According to DFT-PBEsol, Ta5Pt (space group Cmmm) has a bulk modulus of 228 GPa.